Calculated properties

| Compound | Space group | System | Theory | Bond length N-Ti (at the defect) [Å] |
|---|---|---|---|---|
| β-Ga2O3 | C2/m | N on O's site next to Ti on Ga's site, charge 0, at a 3-fold site of O and a 6-fold site of Ga, Cs symmetry | PBEsol at r2SCAN's lattice | 1.797 |